{"compound": "Si(111) with one Si-H bond per outermost atom, of which 0.9 per nm² are converted to Si-I", "system": "recoil ejection of I from the surface, 4.247 eV primary knock-on atom I in the topmost position, 1 I–Si bond to the slab, directed along the normal toward vacuum, 1.15 nm² cell, 0 K, one simulation", "method": "r²SCAN molecular dynamics", "pull-back force on I at 20.59 fs [eV/Å]": 1.92, "pull-back force on I at 44.79 fs [eV/Å]": 1.97, "pull-back force on I at 73.39 fs [eV/Å]": 1.74, "pull-back force on I at 108.59 fs [eV/Å]": 1.19, "pull-back force on I at 156.99 fs [eV/Å]": 0.34}